DFT results

Compound	Symmetry	Case	Theory	Remark	Isotropic hyperfine constant a(²⁹Si) [MHz]	b(²⁹Si) (A∥ = a + 2b) [MHz]
diamond cubic Si	Fd-3m	Pt on Si's site next to interstitial H, charge 0, spin 1/2, about Cs symmetry, nucleus: Si with 3 Si at 2.33 to 2.38 Å, 1 H at 2.35 Å and 1 Pt at 2.37 Å, 2.37 Å from the atom with the most spin, mean of 2 alike	r²SCAN on HSE06 geometries	the isotropic part lacks core polarization	-59.3	-18.8